Calculated properties

With fully quasi-harmonic phonons in HSE06 (with r²SCAN's k-mesh correction), we obtain for Al2Ta6O11 in P-3m1 a HSE06 fully quasi-harmonic mean linear CTE at 300 K of 3.9 ppm/K.
Calculations on CaAs2O6 in #162 with fully quasi-harmonic phonons in HSE06 (with r²SCAN's k-mesh correction) yield a HSE06 fully quasi-harmonic mean linear CTE at 300 K of 6.5 ppm/K.
Calculations on orthorhombic zinc silicon nitride with fully quasi-harmonic phonons in HSE06 (with r²SCAN's k-mesh correction) yield a HSE06 fully quasi-harmonic mean linear CTE at 300 K of 4.1 ppm/K.
With fully quasi-harmonic phonons in HSE06 (with r²SCAN's k-mesh correction), we obtain for delafossite copper(I) gallium oxide in #166 a HSE06 fully quasi-harmonic mean linear CTE at 300 K of 7.1 ppm/K.
With fully quasi-harmonic phonons in HSE06 (with r²SCAN's k-mesh correction), we obtain for LaCuO2 in P63/mmc a HSE06 fully quasi-harmonic mean linear CTE at 300 K of 5.1 ppm/K.
With fully quasi-harmonic phonons in HSE06 (with r²SCAN's k-mesh correction), we obtain for ε1-tricopper germanide a HSE06 fully quasi-harmonic mean linear CTE at 300 K of 24.4 ppm/K.
Calculations on PdRuAs6 in #201 with fully quasi-harmonic phonons in HSE06 (with r²SCAN's k-mesh correction) yield a HSE06 fully quasi-harmonic mean linear CTE at 300 K of 6.9 ppm/K.
In experiments on Zn2SiO4 (R-3), the linear thermal expansion coefficient is 3 10⁻⁶/K (willemite). Calculations on zinc orthosilicate in #148 with fully quasi-harmonic phonons in HSE06 (with r²SCAN's k-mesh correction) yield a HSE06 fully quasi-harmonic mean linear CTE at 300 K of 1.3 ppm/K.
Calculations on hafnium germanate in #141 with fully quasi-harmonic phonons in HSE06 (with r²SCAN's k-mesh correction) yield a HSE06 fully quasi-harmonic mean linear CTE at 300 K of 2.9 ppm/K.
Calculations on orthorhombic dysprosium orthoaluminate with fully quasi-harmonic phonons in HSE06 (with r²SCAN's k-mesh correction) yield a HSE06 fully quasi-harmonic mean linear CTE at 300 K of 7.2 ppm/K.